Calculated properties

* IrNdPbLiO$_6$ [P2$_1$]: HSE06 (remark: 4f levels left out) calculated smallest valence-to-conduction band separation at the same k-point 1.65 eV
* CsSeO$_2$F [Pnma]: HSE06 calculated smallest valence-to-conduction band separation at the same k-point 4.09 eV, bandgap calculated with spin–orbit coupling (SOC) 4.09 eV